First-principles data

With PBE, we obtain for ordered Sn₀.₅Ge₀.₂₅Si₀.₂₅ (space group Pm) a formation energy per atom of 0.11 eV per atom.
With r2SCAN, we obtain for CaNb₂O₆Sr (space group Fm3̄m) a formation energy per atom of -3.03 eV per atom.